Relaxed structures from a DFT study of Ni at the Σ9 (111)/(-1-15)[1-10] asymmetric tilt grain boundary in fcc Cu

They can include metastable forms and reference structures, such as a clean host or a free molecule. Learned potentials proposed many of the starting structures, and made any amorphous part.

A slab (Cu215Ni), relaxed in r2SCAN with the first 36 atoms held:
216
Lattice="7.5851 0 0 0 13.1378 0 0 0 36.36" pbc="T T F"
Cu 0.634 2.524 16.839
Cu 3.162 2.524 16.839
Cu 5.69 2.524 16.839
Cu 1.898 9.424 17.022
Cu 4.426 9.424 17.022
Cu 6.955 9.424 17.022
Cu 0.634 4.901 17.358
Cu 3.162 4.901 17.358
Cu 5.69 4.901 17.358
Cu 0.634 11.555 17.568
Cu 3.162 11.555 17.568
Cu 5.69 11.555 17.568
Cu 1.898 0.599 17.704
Cu 4.426 0.599 17.704
Cu 6.955 0.599 17.704
Cu 0.634 7.413 17.713
Cu 3.162 7.413 17.713
Cu 5.69 7.413 17.713
Cu 1.898 3.541 19.184
Cu 4.426 3.541 19.184
Cu 6.955 3.541 19.184
Cu 0.634 10.026 19.457
Cu 3.162 10.026 19.457
Cu 5.69 10.026 19.457
Cu 0.634 1.389 19.61
Cu 3.162 1.389 19.61
Cu 5.69 1.389 19.61
Cu 0.634 5.734 19.612
Cu 3.162 5.734 19.612
Cu 5.69 5.734 19.612
Cu 1.898 12.249 19.642
Cu 4.426 12.249 19.642
Cu 6.955 12.249 19.642
Cu 1.898 7.91 19.709
Cu 4.426 7.91 19.709
Cu 6.955 7.91 19.709
Cu 0.649 5.72 6.54
Cu 3.177 5.721 6.541
Cu 5.707 5.722 6.541
Cu 1.912 11.896 6.522
Cu 4.444 11.895 6.517
Cu 6.975 11.897 6.521
Cu 1.91 7.927 6.811
Cu 4.441 7.925 6.808
Cu 6.971 7.927 6.811
Cu 1.911 1.237 7.066
Cu 4.444 1.248 7.057
Cu 6.978 1.238 7.066
Cu 1.913 3.764 7.619
Cu 4.441 3.763 7.613
Cu 6.969 3.764 7.619
Cu 3.183 10.042 7.574
Cu 5.705 10.041 7.573
Cu 0.651 10.059 7.59
Ni 0.648 12.7 8.392
Cu 3.172 12.704 8.41
Cu 5.713 12.705 8.41
Cu 1.914 6.159 8.55
Cu 4.443 6.159 8.549
Cu 6.971 6.16 8.55
Cu 0.649 2.032 9.022
Cu 3.178 2.05 9.02
Cu 5.705 2.05 9.02
Cu 1.916 8.554 9.156
Cu 4.444 8.552 9.157
Cu 6.972 8.554 9.155
Cu 1.905 10.971 9.678
Cu 4.44 10.962 9.687
Cu 6.974 10.971 9.679
Cu 0.647 4.409 9.776
Cu 3.176 4.415 9.779
Cu 5.705 4.415 9.779
Cu 1.903 0.303 10.424
Cu 4.439 0.308 10.434
Cu 6.975 0.302 10.425
Cu 0.649 6.885 10.576
Cu 3.177 6.885 10.576
Cu 5.705 6.886 10.576
Cu 1.909 2.711 11.12
Cu 4.437 2.714 11.12
Cu 6.966 2.711 11.119
Cu 0.646 9.3 11.181
Cu 3.173 9.3 11.181
Cu 5.704 9.3 11.181
Cu 3.168 11.707 11.749
Cu 5.7 11.707 11.749
Cu 1.907 5.147 11.834
Cu 4.436 5.148 11.835
Cu 6.964 5.147 11.834
Cu 0.642 11.706 11.751
Cu 0.642 1.03 12.51
Cu 3.168 1.03 12.509
Cu 5.7 1.03 12.509
Cu 1.908 7.622 12.656
Cu 4.436 7.623 12.656
Cu 6.965 7.622 12.656
Cu 0.64 3.452 13.187
Cu 3.169 3.451 13.187
Cu 5.697 3.452 13.187
Cu 1.903 10.012 13.232
Cu 4.432 10.013 13.231
Cu 6.96 10.012 13.232
Cu 1.901 12.431 13.774
Cu 4.429 12.432 13.772
Cu 6.958 12.431 13.774
Cu 0.639 5.856 13.871
Cu 3.167 5.857 13.872
Cu 5.696 5.857 13.872
Cu 1.903 1.811 14.596
Cu 4.431 1.811 14.595
Cu 6.96 1.811 14.596
Cu 0.639 8.385 14.807
Cu 3.167 8.385 14.806
Cu 5.696 8.385 14.806
Cu 1.901 4.142 15.294
Cu 4.429 4.142 15.294
Cu 6.957 4.142 15.294
Cu 0.632 10.784 15.259
Cu 3.16 10.785 15.258
Cu 5.688 10.785 15.258
Cu 0.637 0.057 15.726
Cu 3.166 0.058 15.725
Cu 5.694 0.058 15.726
Cu 1.9 6.534 15.861
Cu 4.428 6.535 15.861
Cu 6.957 6.535 15.862
Cu 0.64 2.891 21.511
Cu 3.168 2.891 21.512
Cu 5.697 2.891 21.512
Cu 1.904 0.658 21.645
Cu 4.432 0.658 21.645
Cu 6.961 0.658 21.645
Cu 1.904 5.021 21.62
Cu 4.432 5.021 21.62
Cu 6.96 5.021 21.62
Cu 1.905 9.425 21.642
Cu 4.433 9.425 21.643
Cu 6.961 9.425 21.642
Cu 0.639 7.205 21.716
Cu 3.167 7.205 21.716
Cu 5.696 7.205 21.715
Cu 0.64 11.578 21.662
Cu 3.168 11.578 21.663
Cu 5.696 11.578 21.663
Cu 1.912 2.143 23.637
Cu 4.441 2.143 23.638
Cu 6.97 2.143 23.637
Cu 0.647 4.309 23.67
Cu 3.175 4.309 23.671
Cu 5.704 4.309 23.671
Cu 1.91 6.487 23.738
Cu 4.439 6.487 23.738
Cu 6.967 6.487 23.738
Cu 0.648 8.692 23.722
Cu 3.176 8.692 23.722
Cu 5.705 8.692 23.722
Cu 1.911 10.877 23.722
Cu 4.44 10.877 23.722
Cu 6.968 10.877 23.722
Cu 0.647 13.072 23.698
Cu 3.176 13.072 23.698
Cu 5.704 13.072 23.698
Cu 0.647 1.405 25.727
Cu 3.175 1.405 25.727
Cu 5.704 1.405 25.727
Cu 1.911 3.587 25.738
Cu 4.439 3.587 25.738
Cu 6.967 3.587 25.738
Cu 0.646 5.765 25.781
Cu 3.175 5.765 25.781
Cu 5.703 5.765 25.781
Cu 1.911 7.96 25.786
Cu 4.439 7.96 25.786
Cu 6.968 7.96 25.786
Cu 0.646 10.152 25.783
Cu 3.174 10.152 25.783
Cu 5.703 10.152 25.783
Cu 1.91 12.347 25.767
Cu 4.439 12.347 25.767
Cu 6.967 12.347 25.767
Cu 1.921 0.68 27.801
Cu 4.449 0.68 27.8
Cu 6.977 0.68 27.801
Cu 0.655 2.864 27.799
Cu 3.183 2.864 27.799
Cu 5.712 2.864 27.799
Cu 1.92 5.046 27.828
Cu 4.448 5.046 27.828
Cu 6.976 5.046 27.828
Cu 0.656 7.237 27.841
Cu 3.185 7.237 27.841
Cu 5.713 7.237 27.841
Cu 1.92 9.428 27.84
Cu 4.448 9.428 27.84
Cu 6.976 9.428 27.84
Cu 0.656 11.621 27.826
Cu 3.184 11.621 27.826
Cu 5.712 11.621 27.826
Cu 1.924 2.137 29.845
Cu 4.452 2.137 29.845
Cu 6.981 2.137 29.845
Cu 0.659 4.319 29.863
Cu 3.188 4.319 29.863
Cu 5.716 4.319 29.863
Cu 1.924 6.509 29.879
Cu 4.453 6.509 29.879
Cu 6.981 6.509 29.879
Cu 0.66 8.702 29.882
Cu 3.188 8.702 29.882
Cu 5.716 8.702 29.882
Cu 1.924 10.896 29.872
Cu 4.452 10.896 29.872
Cu 6.981 10.896 29.872
Cu 0.66 13.089 29.851
Cu 3.189 13.089 29.851
Cu 5.717 13.089 29.851

A slab (Cu215Ni), relaxed in r2SCAN with the first 36 atoms held:
216
Lattice="7.5851 0 0 0 13.1378 0 0 0 36.36" pbc="T T F"
Cu 0.634 2.524 16.839
Cu 3.162 2.524 16.839
Cu 5.69 2.524 16.839
Cu 1.898 9.424 17.022
Cu 4.426 9.424 17.022
Cu 6.955 9.424 17.022
Cu 0.634 4.901 17.358
Cu 3.162 4.901 17.358
Cu 5.69 4.901 17.358
Cu 0.634 11.555 17.568
Cu 3.162 11.555 17.568
Cu 5.69 11.555 17.568
Cu 1.898 0.599 17.704
Cu 4.426 0.599 17.704
Cu 6.955 0.599 17.704
Cu 0.634 7.413 17.713
Cu 3.162 7.413 17.713
Cu 5.69 7.413 17.713
Cu 1.898 3.541 19.184
Cu 4.426 3.541 19.184
Cu 6.955 3.541 19.184
Cu 0.634 10.026 19.457
Cu 3.162 10.026 19.457
Cu 5.69 10.026 19.457
Cu 0.634 1.389 19.61
Cu 3.162 1.389 19.61
Cu 5.69 1.389 19.61
Cu 0.634 5.734 19.612
Cu 3.162 5.734 19.612
Cu 5.69 5.734 19.612
Cu 1.898 12.249 19.642
Cu 4.426 12.249 19.642
Cu 6.955 12.249 19.642
Cu 1.898 7.91 19.709
Cu 4.426 7.91 19.709
Cu 6.955 7.91 19.709
Cu 0.649 5.714 6.546
Cu 3.178 5.713 6.548
Cu 5.706 5.713 6.548
Cu 1.915 11.899 6.511
Cu 4.444 11.898 6.506
Cu 6.972 11.899 6.511
Cu 1.913 7.92 6.812
Cu 4.441 7.924 6.809
Cu 6.97 7.92 6.811
Cu 4.445 1.247 7.059
Cu 1.911 1.253 7.073
Cu 6.979 1.253 7.073
Cu 1.905 3.755 7.635
Cu 4.441 3.762 7.627
Cu 6.977 3.756 7.635
Cu 0.652 10.046 7.575
Cu 3.179 10.047 7.575
Cu 5.71 10.046 7.575
Cu 0.65 12.713 8.408
Cu 3.18 12.701 8.405
Cu 5.706 12.7 8.405
Cu 1.913 6.157 8.554
Cu 4.442 6.16 8.553
Cu 6.971 6.157 8.554
Ni 0.648 2.049 9.019
Cu 3.171 2.046 9.025
Cu 5.714 2.047 9.025
Cu 1.917 8.551 9.156
Cu 4.445 8.553 9.155
Cu 6.973 8.551 9.156
Cu 1.911 10.962 9.688
Cu 4.441 10.961 9.688
Cu 6.97 10.961 9.688
Cu 0.647 4.403 9.776
Cu 3.176 4.414 9.783
Cu 5.703 4.415 9.783
Cu 1.906 0.315 10.427
Cu 4.439 0.305 10.433
Cu 6.973 0.315 10.427
Cu 0.648 6.883 10.579
Cu 3.176 6.885 10.579
Cu 5.705 6.885 10.579
Cu 1.902 2.71 11.111
Cu 4.436 2.713 11.12
Cu 6.971 2.71 11.112
Cu 0.647 9.297 11.185
Cu 3.175 9.298 11.184
Cu 5.703 9.298 11.184
Cu 1.906 5.146 11.834
Cu 4.435 5.147 11.836
Cu 6.964 5.146 11.834
Cu 0.642 11.709 11.751
Cu 3.168 11.708 11.75
Cu 5.701 11.708 11.75
Cu 0.641 1.031 12.512
Cu 3.168 1.032 12.51
Cu 5.699 1.031 12.51
Cu 1.908 7.622 12.659
Cu 4.436 7.622 12.659
Cu 6.964 7.622 12.659
Cu 0.64 3.451 13.186
Cu 3.167 3.45 13.184
Cu 5.698 3.45 13.184
Cu 1.903 10.012 13.233
Cu 4.432 10.014 13.232
Cu 6.961 10.012 13.233
Cu 1.901 12.432 13.774
Cu 4.429 12.434 13.773
Cu 6.957 12.432 13.774
Cu 0.639 5.856 13.872
Cu 3.167 5.854 13.872
Cu 5.696 5.855 13.872
Cu 1.903 1.811 14.596
Cu 4.431 1.812 14.596
Cu 6.959 1.811 14.596
Cu 0.639 8.385 14.809
Cu 3.168 8.386 14.808
Cu 5.696 8.386 14.809
Cu 1.901 4.141 15.294
Cu 4.429 4.141 15.294
Cu 6.958 4.141 15.294
Cu 0.632 10.785 15.259
Cu 3.16 10.786 15.258
Cu 5.689 10.786 15.258
Cu 0.637 0.058 15.726
Cu 3.166 0.058 15.726
Cu 5.693 0.058 15.726
Cu 1.901 6.534 15.861
Cu 4.429 6.535 15.861
Cu 6.957 6.534 15.862
Cu 0.64 2.891 21.512
Cu 3.168 2.891 21.511
Cu 5.697 2.891 21.511
Cu 1.904 0.657 21.645
Cu 4.432 0.658 21.645
Cu 6.96 0.657 21.645
Cu 1.903 5.021 21.62
Cu 4.432 5.021 21.62
Cu 6.96 5.021 21.62
Cu 1.905 9.425 21.643
Cu 4.433 9.425 21.643
Cu 6.961 9.425 21.642
Cu 0.639 7.205 21.715
Cu 3.167 7.205 21.716
Cu 5.696 7.205 21.716
Cu 0.64 11.578 21.662
Cu 3.168 11.578 21.663
Cu 5.696 11.578 21.662
Cu 1.913 2.143 23.637
Cu 4.441 2.143 23.637
Cu 6.969 2.143 23.637
Cu 0.647 4.309 23.671
Cu 3.175 4.309 23.67
Cu 5.704 4.309 23.67
Cu 1.91 6.487 23.738
Cu 4.439 6.487 23.738
Cu 6.967 6.487 23.738
Cu 0.648 8.692 23.722
Cu 3.176 8.692 23.723
Cu 5.704 8.692 23.723
Cu 1.911 10.877 23.722
Cu 4.44 10.877 23.722
Cu 6.968 10.877 23.722
Cu 0.647 13.072 23.698
Cu 3.176 13.072 23.698
Cu 5.704 13.072 23.698
Cu 0.647 1.405 25.727
Cu 3.175 1.405 25.727
Cu 5.703 1.405 25.727
Cu 1.911 3.586 25.738
Cu 4.439 3.587 25.738
Cu 6.967 3.586 25.738
Cu 0.647 5.765 25.781
Cu 3.175 5.765 25.781
Cu 5.703 5.765 25.781
Cu 1.911 7.96 25.786
Cu 4.439 7.96 25.786
Cu 6.968 7.96 25.786
Cu 0.646 10.152 25.783
Cu 3.175 10.152 25.783
Cu 5.703 10.152 25.783
Cu 1.91 12.347 25.767
Cu 4.439 12.347 25.767
Cu 6.967 12.347 25.767
Cu 1.921 0.68 27.8
Cu 4.449 0.679 27.8
Cu 6.977 0.679 27.8
Cu 0.655 2.864 27.798
Cu 3.184 2.864 27.798
Cu 5.712 2.864 27.798
Cu 1.92 5.046 27.828
Cu 4.448 5.046 27.828
Cu 6.976 5.046 27.828
Cu 0.656 7.237 27.84
Cu 3.185 7.237 27.841
Cu 5.713 7.237 27.84
Cu 1.92 9.428 27.84
Cu 4.448 9.428 27.84
Cu 6.976 9.428 27.84
Cu 0.656 11.621 27.826
Cu 3.184 11.621 27.826
Cu 5.713 11.621 27.826
Cu 1.924 2.136 29.845
Cu 4.452 2.136 29.845
Cu 6.981 2.136 29.845
Cu 0.659 4.319 29.863
Cu 3.188 4.319 29.863
Cu 5.716 4.319 29.862
Cu 1.924 6.508 29.879
Cu 4.453 6.508 29.879
Cu 6.981 6.508 29.879
Cu 0.66 8.701 29.882
Cu 3.188 8.701 29.882
Cu 5.716 8.701 29.882
Cu 1.924 10.896 29.872
Cu 4.452 10.896 29.872
Cu 6.981 10.896 29.872
Cu 0.66 13.089 29.85
Cu 3.189 13.089 29.851
Cu 5.717 13.089 29.85

A slab (Cu215Ni), relaxed in r2SCAN with the first 36 atoms held:
216
Lattice="7.5851 0 0 0 13.1378 0 0 0 36.36" pbc="T T F"
Cu 0.634 2.524 16.839
Cu 3.162 2.524 16.839
Cu 5.69 2.524 16.839
Cu 1.898 9.424 17.022
Cu 4.426 9.424 17.022
Cu 6.955 9.424 17.022
Cu 0.634 4.901 17.358
Cu 3.162 4.901 17.358
Cu 5.69 4.901 17.358
Cu 0.634 11.555 17.568
Cu 3.162 11.555 17.568
Cu 5.69 11.555 17.568
Cu 1.898 0.599 17.704
Cu 4.426 0.599 17.704
Cu 6.955 0.599 17.704
Cu 0.634 7.413 17.713
Cu 3.162 7.413 17.713
Cu 5.69 7.413 17.713
Cu 1.898 3.541 19.184
Cu 4.426 3.541 19.184
Cu 6.955 3.541 19.184
Cu 0.634 10.026 19.457
Cu 3.162 10.026 19.457
Cu 5.69 10.026 19.457
Cu 0.634 1.389 19.61
Cu 3.162 1.389 19.61
Cu 5.69 1.389 19.61
Cu 0.634 5.734 19.612
Cu 3.162 5.734 19.612
Cu 5.69 5.734 19.612
Cu 1.898 12.249 19.642
Cu 4.426 12.249 19.642
Cu 6.955 12.249 19.642
Cu 1.898 7.91 19.709
Cu 4.426 7.91 19.709
Cu 6.955 7.91 19.709
Cu 0.651 5.727 6.536
Cu 3.179 5.727 6.536
Cu 5.707 5.727 6.536
Cu 1.917 11.898 6.501
Cu 4.445 11.898 6.501
Cu 6.974 11.898 6.501
Cu 1.913 7.931 6.805
Cu 4.441 7.931 6.805
Cu 6.969 7.931 6.805
Cu 1.919 1.252 7.047
Cu 4.447 1.252 7.047
Cu 6.975 1.252 7.047
Cu 1.914 3.77 7.612
Cu 4.442 3.77 7.612
Cu 6.97 3.77 7.612
Cu 0.653 10.05 7.573
Cu 3.182 10.05 7.573
Cu 5.71 10.05 7.573
Cu 0.652 12.705 8.398
Cu 3.18 12.704 8.398
Cu 5.709 12.704 8.398
Cu 1.915 6.164 8.545
Cu 4.444 6.164 8.545
Cu 6.972 6.164 8.545
Cu 0.651 2.051 9.014
Cu 3.179 2.051 9.014
Cu 5.708 2.051 9.014
Cu 1.918 8.555 9.153
Cu 4.446 8.555 9.153
Cu 6.975 8.555 9.154
Cu 1.913 10.964 9.688
Cu 4.442 10.964 9.688
Cu 6.97 10.964 9.688
Cu 0.648 4.418 9.776
Cu 3.177 4.418 9.777
Cu 5.705 4.418 9.776
Cu 1.913 0.306 10.43
Cu 4.441 0.307 10.43
Cu 6.969 0.306 10.43
Cu 0.649 6.886 10.574
Cu 3.178 6.886 10.574
Cu 5.706 6.886 10.574
Cu 1.91 2.714 11.117
Cu 4.438 2.714 11.117
Cu 6.966 2.714 11.117
Cu 0.647 9.297 11.183
Cu 3.176 9.297 11.183
Cu 5.704 9.297 11.183
Cu 1.907 5.148 11.834
Cu 4.436 5.148 11.834
Cu 6.964 5.148 11.834
Cu 0.642 11.706 11.753
Cu 3.171 11.706 11.753
Cu 5.699 11.706 11.753
Cu 0.642 1.031 12.511
Cu 3.171 1.031 12.511
Cu 5.699 1.031 12.511
Cu 1.908 7.621 12.656
Cu 4.436 7.621 12.656
Cu 6.965 7.621 12.656
Cu 0.641 3.452 13.186
Cu 3.169 3.452 13.186
Cu 5.698 3.452 13.186
Cu 1.904 10.011 13.233
Cu 4.432 10.011 13.233
Cu 6.961 10.011 13.233
Cu 1.902 12.432 13.775
Cu 4.43 12.432 13.775
Cu 6.958 12.432 13.775
Cu 0.639 5.856 13.872
Cu 3.168 5.856 13.872
Cu 5.696 5.856 13.872
Cu 1.903 1.812 14.595
Cu 4.432 1.811 14.595
Cu 6.96 1.812 14.596
Cu 0.64 8.385 14.807
Cu 3.168 8.385 14.807
Cu 5.697 8.385 14.807
Cu 1.901 4.142 15.294
Cu 4.429 4.142 15.294
Cu 6.958 4.142 15.294
Cu 0.633 10.785 15.259
Cu 3.161 10.785 15.258
Cu 5.689 10.785 15.258
Cu 0.638 0.058 15.726
Cu 3.166 0.058 15.726
Cu 5.694 0.059 15.726
Cu 1.901 6.534 15.862
Cu 4.429 6.534 15.861
Cu 6.957 6.534 15.862
Cu 0.639 2.891 21.511
Cu 3.168 2.891 21.511
Cu 5.696 2.891 21.511
Cu 1.903 0.657 21.645
Cu 4.432 0.657 21.645
Cu 6.96 0.657 21.645
Cu 1.903 5.02 21.62
Cu 4.431 5.02 21.619
Cu 6.96 5.02 21.619
Cu 1.904 9.424 21.643
Cu 4.433 9.424 21.644
Cu 6.961 9.424 21.643
Cu 0.639 7.205 21.716
Cu 3.167 7.205 21.716
Cu 5.696 7.205 21.715
Cu 0.639 11.578 21.663
Cu 3.167 11.577 21.663
Cu 5.696 11.577 21.662
Cu 1.912 2.142 23.637
Cu 4.44 2.142 23.637
Cu 6.968 2.142 23.637
Cu 0.646 4.31 23.672
Cu 3.174 4.309 23.669
Cu 5.703 4.309 23.669
Cu 1.909 6.487 23.739
Cu 4.438 6.487 23.736
Cu 6.967 6.487 23.739
Cu 0.647 8.691 23.723
Cu 3.173 8.69 23.725
Cu 5.705 8.69 23.725
Cu 1.91 10.876 23.721
Cu 4.438 10.876 23.722
Cu 6.967 10.876 23.721
Cu 0.646 13.071 23.698
Cu 3.175 13.071 23.698
Cu 5.703 13.071 23.698
Cu 0.647 1.405 25.726
Cu 3.175 1.405 25.727
Cu 5.703 1.404 25.727
Cu 1.91 3.589 25.736
Cu 4.439 3.587 25.736
Cu 6.968 3.589 25.736
Cu 0.646 5.774 25.788
Cu 3.175 5.765 25.777
Cu 5.702 5.765 25.777
Cu 1.902 7.955 25.792
Cu 4.438 7.958 25.784
Cu 6.973 7.955 25.792
Cu 3.172 10.148 25.782
Cu 5.703 10.149 25.782
Cu 0.645 10.151 25.78
Cu 1.91 12.345 25.767
Cu 4.438 12.345 25.767
Cu 6.967 12.346 25.767
Cu 1.919 0.678 27.799
Cu 4.448 0.678 27.799
Cu 6.976 0.678 27.799
Cu 0.654 2.866 27.795
Cu 3.181 2.868 27.796
Cu 5.712 2.868 27.796
Cu 4.446 5.05 27.823
Cu 1.913 5.056 27.822
Cu 6.98 5.056 27.821
Ni 0.653 7.235 27.842
Cu 3.175 7.237 27.833
Cu 5.718 7.236 27.834
Cu 1.913 9.415 27.834
Cu 4.446 9.424 27.836
Cu 6.979 9.416 27.834
Cu 0.654 11.615 27.824
Cu 3.181 11.615 27.825
Cu 5.713 11.615 27.825
Cu 1.922 2.135 29.841
Cu 4.451 2.136 29.841
Cu 6.979 2.135 29.841
Cu 0.658 13.085 29.848
Cu 3.187 13.086 29.847
Cu 5.715 13.086 29.847
Cu 0.657 4.314 29.857
Cu 3.185 4.321 29.857
Cu 5.714 4.321 29.856
Cu 1.918 6.511 29.855
Cu 4.45 6.508 29.872
Cu 6.982 6.51 29.855
Cu 0.657 8.694 29.859
Cu 3.189 8.701 29.877
Cu 5.71 8.701 29.877
Cu 1.921 10.891 29.868
Cu 4.45 10.893 29.869
Cu 6.98 10.89 29.868

A slab (Cu215Ni), relaxed in r2SCAN with the first 36 atoms held:
216
Lattice="7.5851 0 0 0 13.1378 0 0 0 36.36" pbc="T T F"
Cu 0.634 2.524 16.839
Cu 3.162 2.524 16.839
Cu 5.69 2.524 16.839
Cu 1.898 9.424 17.022
Cu 4.426 9.424 17.022
Cu 6.955 9.424 17.022
Cu 0.634 4.901 17.358
Cu 3.162 4.901 17.358
Cu 5.69 4.901 17.358
Cu 0.634 11.555 17.568
Cu 3.162 11.555 17.568
Cu 5.69 11.555 17.568
Cu 1.898 0.599 17.704
Cu 4.426 0.599 17.704
Cu 6.955 0.599 17.704
Cu 0.634 7.413 17.713
Cu 3.162 7.413 17.713
Cu 5.69 7.413 17.713
Cu 1.898 3.541 19.184
Cu 4.426 3.541 19.184
Cu 6.955 3.541 19.184
Cu 0.634 10.026 19.457
Cu 3.162 10.026 19.457
Cu 5.69 10.026 19.457
Cu 0.634 1.389 19.61
Cu 3.162 1.389 19.61
Cu 5.69 1.389 19.61
Cu 0.634 5.734 19.612
Cu 3.162 5.734 19.612
Cu 5.69 5.734 19.612
Cu 1.898 12.249 19.642
Cu 4.426 12.249 19.642
Cu 6.955 12.249 19.642
Cu 1.898 7.91 19.709
Cu 4.426 7.91 19.709
Cu 6.955 7.91 19.709
Cu 1.914 11.893 6.506
Cu 4.441 11.89 6.508
Cu 6.971 11.891 6.508
Cu 0.653 5.722 6.557
Cu 3.175 5.722 6.558
Cu 5.707 5.723 6.55
Cu 1.91 7.916 6.83
Cu 4.441 7.925 6.812
Cu 6.965 7.925 6.812
Cu 4.444 1.247 7.051
Cu 6.974 1.247 7.051
Cu 1.916 1.252 7.054
Cu 1.913 3.777 7.631
Cu 4.445 3.766 7.617
Cu 6.967 3.765 7.616
Cu 0.652 10.043 7.579
Cu 3.176 10.043 7.579
Cu 5.707 10.041 7.573
Cu 0.65 12.702 8.402
Cu 3.177 12.702 8.402
Cu 5.706 12.702 8.402
Ni 1.913 6.16 8.542
Cu 4.437 6.163 8.556
Cu 6.977 6.164 8.556
Cu 0.649 2.049 9.017
Cu 3.179 2.05 9.017
Cu 5.707 2.049 9.016
Cu 1.915 8.539 9.16
Cu 4.443 8.553 9.157
Cu 6.972 8.553 9.157
Cu 1.912 10.957 9.689
Cu 4.44 10.961 9.688
Cu 6.969 10.961 9.688
Cu 0.655 4.425 9.771
Cu 3.168 4.426 9.77
Cu 5.704 4.417 9.777
Cu 1.911 0.306 10.433
Cu 4.44 0.307 10.433
Cu 6.968 0.307 10.433
Cu 0.655 6.881 10.569
Cu 3.169 6.881 10.568
Cu 5.704 6.888 10.577
Cu 1.909 2.715 11.116
Cu 4.435 2.717 11.116
Cu 6.968 2.717 11.116
Cu 0.646 9.295 11.184
Cu 3.175 9.295 11.184
Cu 5.703 9.298 11.184
Cu 1.907 5.147 11.832
Cu 4.434 5.149 11.831
Cu 6.965 5.149 11.831
Cu 0.641 11.705 11.753
Cu 3.171 11.705 11.753
Cu 5.699 11.706 11.754
Cu 0.642 1.032 12.511
Cu 3.17 1.032 12.511
Cu 5.698 1.034 12.511
Cu 1.908 7.62 12.656
Cu 4.434 7.62 12.654
Cu 6.966 7.62 12.654
Cu 0.64 3.453 13.186
Cu 3.168 3.453 13.186
Cu 5.697 3.454 13.185
Cu 1.904 10.011 13.233
Cu 4.432 10.01 13.233
Cu 6.96 10.01 13.233
Cu 1.901 12.432 13.774
Cu 4.429 12.433 13.774
Cu 6.958 12.433 13.774
Cu 0.639 5.856 13.871
Cu 3.167 5.855 13.871
Cu 5.696 5.856 13.87
Cu 1.903 1.811 14.596
Cu 4.431 1.813 14.595
Cu 6.96 1.813 14.595
Cu 0.64 8.384 14.808
Cu 3.167 8.385 14.808
Cu 5.696 8.384 14.806
Cu 1.901 4.141 15.295
Cu 4.429 4.142 15.295
Cu 6.957 4.142 15.295
Cu 0.632 10.785 15.258
Cu 3.161 10.785 15.258
Cu 5.689 10.785 15.258
Cu 0.637 0.058 15.726
Cu 3.166 0.058 15.726
Cu 5.694 0.059 15.726
Cu 1.9 6.534 15.862
Cu 4.429 6.535 15.86
Cu 6.957 6.535 15.861
Cu 0.64 2.891 21.511
Cu 3.168 2.891 21.511
Cu 5.697 2.891 21.511
Cu 1.904 0.658 21.645
Cu 4.432 0.657 21.645
Cu 6.96 0.657 21.645
Cu 1.903 5.021 21.62
Cu 4.432 5.021 21.62
Cu 6.96 5.021 21.62
Cu 1.905 9.425 21.642
Cu 4.433 9.425 21.643
Cu 6.962 9.425 21.643
Cu 0.639 7.205 21.716
Cu 3.167 7.205 21.716
Cu 5.696 7.205 21.715
Cu 0.64 11.578 21.663
Cu 3.168 11.578 21.663
Cu 5.697 11.578 21.662
Cu 1.913 2.143 23.637
Cu 4.441 2.143 23.637
Cu 6.969 2.143 23.637
Cu 0.647 4.309 23.671
Cu 3.175 4.309 23.671
Cu 5.704 4.309 23.671
Cu 1.91 6.487 23.738
Cu 4.439 6.487 23.738
Cu 6.967 6.487 23.738
Cu 0.648 8.692 23.722
Cu 3.176 8.692 23.723
Cu 5.705 8.692 23.723
Cu 1.911 10.877 23.722
Cu 4.44 10.877 23.722
Cu 6.968 10.877 23.722
Cu 0.647 13.072 23.698
Cu 3.176 13.072 23.698
Cu 5.704 13.072 23.698
Cu 0.647 1.405 25.727
Cu 3.175 1.405 25.727
Cu 5.703 1.405 25.727
Cu 1.91 3.587 25.738
Cu 4.439 3.586 25.738
Cu 6.967 3.586 25.738
Cu 0.646 5.765 25.781
Cu 3.175 5.765 25.781
Cu 5.703 5.765 25.781
Cu 1.911 7.96 25.786
Cu 4.439 7.96 25.786
Cu 6.968 7.96 25.786
Cu 0.646 10.152 25.783
Cu 3.175 10.152 25.783
Cu 5.703 10.152 25.783
Cu 1.91 12.347 25.767
Cu 4.439 12.347 25.767
Cu 6.967 12.347 25.767
Cu 1.92 0.679 27.801
Cu 4.449 0.68 27.8
Cu 6.977 0.68 27.8
Cu 0.655 2.864 27.799
Cu 3.183 2.864 27.799
Cu 5.712 2.864 27.798
Cu 1.919 5.046 27.828
Cu 4.448 5.046 27.828
Cu 6.976 5.046 27.828
Cu 0.656 7.237 27.841
Cu 3.184 7.237 27.841
Cu 5.713 7.237 27.84
Cu 1.919 9.428 27.84
Cu 4.448 9.428 27.84
Cu 6.976 9.428 27.84
Cu 0.656 11.621 27.827
Cu 3.184 11.621 27.827
Cu 5.712 11.621 27.826
Cu 1.924 2.137 29.845
Cu 4.452 2.137 29.845
Cu 6.981 2.136 29.845
Cu 0.659 4.319 29.863
Cu 3.188 4.319 29.863
Cu 5.716 4.319 29.863
Cu 1.924 6.509 29.879
Cu 4.452 6.509 29.879
Cu 6.981 6.508 29.879
Cu 0.659 8.702 29.882
Cu 3.188 8.702 29.882
Cu 5.716 8.702 29.882
Cu 1.924 10.896 29.872
Cu 4.452 10.896 29.872
Cu 6.981 10.896 29.872
Cu 0.66 13.089 29.851
Cu 3.189 13.089 29.851
Cu 5.717 13.089 29.851
